compound; symmetry; case; theory; remark; result
Si(100)-(2×1), with one H on each dimer atom; -; "band of the O-C stretch of CH3 bonded to O (mixed with the skeletal bend at Si bonded to C, two O and Si; 3 modes per cell) at the reacting site after the step Si-H* + Si(nPr)(OMe)3 → Si-Si(nPr)(OMe)2* + MeOH, 1.2 nm² cell"; r2SCAN+rVV10; the product may have lower forms; "intensity-weighted mean harmonic frequency 1087 cm-1; harmonic freq. (deuterated, H → D) 1039 cm-1"
α-quartz SiO2; P3221; F on O's site next to a vacancy of Si, charge -1, C1 symmetry, local vibrational mode: the highest of 2, mainly a stretch of O-O, in a phonon gap; RPBE at r2SCAN's lattice; its lab check passed, but had no case like this; harmonic wavenumber 941 cm-1
β-trisilicon tetranitride; P6₃/m; nearest-neighbor Oᵢ–P_Si pair, charge -1, Cs symmetry, local vibrational mode: the highest of 2 found about its light atoms, mainly a stretch of P-O; PBEsol at r2SCAN's lattice; may lie within the host's longitudinal optical band; harmonic wavenumber 1138 cm-1
HfZrO4; Pc; F on O's site next to interstitial H, polar orthorhombic phase, Hf and Zr in alternate (001) planes, charge 0, at a 3-fold site of O, C1 symmetry, local vibrational mode: the 2nd highest of 3; HSE06 at r2SCAN's lattice; -; harmonic vibrational frequency (96-site supercell, single k-point) 1217 cm-1
zinc-blende SiGe; F-43m; interstitial C, an ordered alloy, charge 0, C2v symmetry, local vibrational mode: the 2nd highest of 3, mainly a stretch of Ge-C; PBEsol at r2SCAN's lattice; -; harmonic vibrational frequency (64-site supercell, single k-point) 735 cm-1
4H-carborundum; -; nearest-neighbor Hᵢ–Sc_Si pair, 4H polytype, charge 0, Cs symmetry, local vibrational mode: the 4th highest of 4, mostly of atoms other than the defect's H, in a phonon gap; r2SCAN meta-GGA; its lab check passed, but had no case like this; harmonic wavenumber 654 cm-1
AlN(10-10) fully covered with Al–NH₂ and N–H groups (one adsorbate per top-layer Al or N); -; "band of the Si-N stretch of NH bonded to Al and Si (mixed with the skeletal bend at Si bonded to three C and N; bend of NH bonded to three Al; one mode per cell) at the reacting site after the step N-H* + SiMe3(NMe2) → N-SiMe3* + HNMe2, computational cell 0.9 nm² in area"; rev-vdW-DF2; the product may have lower forms; harmonic wavenumber 901 cm-1
m-hafnium(IV) oxide; -; nearest-neighbor Hᵢ–Nb_Hf pair, charge +1, C1 symmetry, local vibrational mode: the 2nd highest of 2, a bend or wag of H across its bond to O; PBEsol at r2SCAN's lattice; -; harmonic wavenumber 924 cm-1
beta-gallium sesquioxide; C2/m; Hᵢ center, charge +1, Cs symmetry, local vibrational mode: the highest of 3, mainly a stretch of O-H; PBEsol at r2SCAN's lattice; rough, as the stretch pulls hard on its neighbours; harmonic wavenumber 1279 cm-1
hydroxyl-covered α-Al₂O₃(0001) with terminal OH at 5.1/nm² and bridge-bonded OH at 5.1/nm²; -; band of the O-H stretch of OH bonded to three Al (7 modes per cell), computational cell 1.4 nm² in area; GGA-PBEsol; such values missed their lab check in r2SCAN+rVV10; intensity-weighted mean harmonic frequency 3502 cm-1